Relaxed structures from a DFT study of N on O's site next to Si on Al's site in Al2O3 (R-3c)

They can include metastable forms, forms that only their symmetry keeps from distorting, and reference structures, such as a clean host or a free molecule. Many lattices were held, and may come from another functional. Learned potentials proposed many of the starting structures, and made any amorphous part.

A supercell with the defect (75 Al, 1 N, 113 O and 1 Si atoms, charge +1, net moment 1 μB), relaxed in HSE06:
190
Lattice="4.7596 10.9917 -4.3321 7.1393 -9.6178 -4.3321 -11.8989 -1.374 -4.3321" pbc="T T T"
Al 0.002 -0.004 -11.073
Al 0.006 -2.754 -10.592
Al -2.376 1.371 -10.588
Al 2.381 1.37 -10.588
O -0.918 -4.128 -9.75
O -3.105 -2.866 -9.753
O -0.725 -1.267 -9.75
O 6.22 0 -9.751
O 4.045 1.261 -9.761
O -3.103 -5.391 -9.748
O 1.654 -2.87 -9.745
O 4.035 -1.266 -9.745
O -3.3 -0.004 -9.744
O 1.463 -0.005 -9.748
O -0.726 1.259 -9.747
O -3.106 2.852 -9.739
O 1.655 2.856 -9.747
O -0.922 4.124 -9.749
O -3.11 5.381 -9.746
Al -4.759 -5.502 -8.908
Al 0.008 -5.494 -8.904
Al -2.375 -1.381 -8.923
Al 2.381 -1.381 -8.903
Al 7.14 -1.381 -8.901
Al -4.753 2.749 -8.903
Al 0.006 2.748 -8.91
Al 4.75 2.75 -8.892
Al -2.39 6.867 -8.904
Al -4.758 -8.246 -8.422
Al -2.375 -4.134 -8.432
Al 2.383 -4.125 -8.42
Al -4.754 -0.01 -8.419
Al 0.007 -0.003 -8.426
Al 4.759 -0.003 -8.413
Al 9.523 -0.002 -8.42
Al -2.375 4.127 -8.429
Al 2.381 4.122 -8.42
Al -4.76 8.24 -8.423
O -3.835 -9.622 -7.582
O -6.412 -8.357 -7.582
O -1.65 -8.359 -7.579
O -4.031 -6.763 -7.581
O 0.725 -6.767 -7.579
O -6.216 -5.494 -7.577
O -1.455 -5.505 -7.585
O 3.3 -5.503 -7.578
O -4.026 -4.246 -7.588
O 0.73 -4.241 -7.58
O 5.489 -4.234 -7.579
O -6.404 -2.628 -7.559
O -1.65 -2.646 -7.588
O 3.111 -2.638 -7.578
O 7.872 -2.637 -7.584
O -3.844 -1.395 -7.591
O 0.924 -1.377 -7.582
O 5.685 -1.375 -7.58
O 10.443 -1.378 -7.588
O -6.405 -0.115 -7.569
O -1.652 -0.117 -7.581
O 3.111 -0.113 -7.58
O 7.87 -0.112 -7.584
O 0.731 1.485 -7.582
O 5.491 1.484 -7.576
O 10.249 1.484 -7.582
O -6.199 2.72 -7.555
O 3.304 2.745 -7.58
O 8.061 2.745 -7.58
O -1.442 2.762 -7.589
O -4.025 3.994 -7.579
O 0.735 4.013 -7.579
O 5.488 4.008 -7.571
O -6.406 5.598 -7.578
O -1.648 5.61 -7.584
O 3.108 5.609 -7.579
O -3.836 6.865 -7.58
O 0.92 6.871 -7.58
O -6.41 8.127 -7.583
O -1.648 8.131 -7.579
O -4.023 9.729 -7.584
O -4.004 1.449 -7.531
Al -4.747 -2.771 -6.76
Al -7.161 1.356 -6.756
Al -2.318 1.399 -6.76
Al -7.139 -6.871 -6.74
Al -2.384 -6.872 -6.735
Al 2.364 -6.857 -6.725
Al 0.005 -2.751 -6.741
Al 9.523 -2.752 -6.743
Al 4.761 -2.749 -6.735
Al 2.382 1.371 -6.74
Al 7.142 1.37 -6.734
Al -4.756 5.486 -6.737
Al 0.001 5.495 -6.735
Al 4.758 5.496 -6.733
Al -2.386 9.596 -6.728
Al -4.761 -5.5 -6.26
Al -0.008 -5.496 -6.253
Al 4.756 -5.496 -6.252
Al -7.151 -1.371 -6.255
Al -2.385 -1.416 -6.291
Al 2.381 -1.376 -6.255
Al 7.141 -1.377 -6.256
Al -9.518 2.744 -6.258
Al 0.019 2.759 -6.259
Al -2.379 6.862 -6.255
Al 2.381 6.87 -6.257
Al 7.137 6.868 -6.255
Al 2.381 -9.606 -6.189
Al -4.738 2.732 -6.249
Al 4.764 2.746 -6.248
O 4.033 -9.727 -5.418
O 1.639 -8.131 -5.406
O 6.409 -8.136 -5.419
O -0.925 -6.87 -5.411
O 3.829 -6.881 -5.423
O -3.113 -5.61 -5.415
O 1.646 -5.61 -5.411
O 6.409 -5.612 -5.414
O -5.497 -3.988 -5.422
O -0.733 -4.01 -5.416
O 4.03 -4.012 -5.412
O -3.322 -2.769 -5.423
O -8.06 -2.745 -5.411
O 1.454 -2.748 -5.414
O 6.218 -2.748 -5.41
O -10.247 -1.487 -5.417
O -0.74 -1.488 -5.423
O 4.033 -1.487 -5.408
O -7.867 0.118 -5.413
O 1.648 0.11 -5.415
O 6.412 0.11 -5.411
O -10.439 1.372 -5.415
O -0.924 1.378 -5.428
O 3.839 1.373 -5.411
O -7.838 2.62 -5.421
O -3.096 2.644 -5.411
O 1.656 2.635 -5.414
O 6.419 2.633 -5.398
O -5.48 4.212 -5.41
O -0.724 4.234 -5.414
O 4.037 4.23 -5.404
O -3.301 5.492 -5.415
O 1.461 5.498 -5.413
O 6.218 5.491 -5.404
O -0.728 6.757 -5.414
O 4.03 6.757 -5.415
O 1.642 8.368 -5.433
O 6.411 8.355 -5.416
O 3.835 9.622 -5.423
O -5.501 -1.411 -5.343
N -3.224 0.042 -5.339
O -5.619 1.297 -5.348
Al 4.764 -8.24 -4.567
Al -2.381 -4.13 -4.573
Al 2.378 -4.121 -4.57
Al -9.526 -0.005 -4.572
Al -0.01 -0.002 -4.582
Al 4.759 0 -4.573
Al -2.372 4.136 -4.568
Al 2.381 4.122 -4.573
Al 4.76 8.241 -4.576
Si -4.807 -0.021 -4.491
Al 2.377 -6.869 -4.079
Al -4.766 -2.777 -4.098
Al -0.005 -2.75 -4.093
Al 4.759 -2.748 -4.086
Al -7.165 1.388 -4.091
Al -2.393 1.413 -4.097
Al 2.371 1.368 -4.095
Al 0.004 5.495 -4.089
Al 4.767 5.487 -4.083
O -1.663 -2.853 -3.256
O 0.717 -1.259 -3.25
O -4.063 -1.228 -3.281
O -6.184 -0.006 -3.284
O -1.49 0.006 -3.277
O -4.078 1.234 -3.251
O 0.717 1.259 -3.253
O 3.108 -5.386 -3.246
O 0.92 -4.123 -3.246
O 3.108 -2.86 -3.247
O 3.301 0 -3.246
O -1.656 2.863 -3.245
O 3.102 2.853 -3.249
O 0.924 4.12 -3.248
O 3.116 5.375 -3.244
Al -2.371 -1.369 -2.406
Al 2.374 -1.377 -2.408
Al 0 2.749 -2.405
Al 0.006 0.003 -1.927
